[r²SCAN] orthorhombic Fe3AlSiGe in #51, 2/2 superlattice: mean bond length at the Ge site for 8-fold coordination = 2.422 Å